Computed values

Al4S4TeSe (Cm) was studied in HSE12s (remark: doubtful: it includes the strain energy of another functional's geometry), where its enthalpy of mixing ΔH_mix from the C2/m end members Al2S2Se and Al2S2Te equals 4.645 meV atom⁻¹.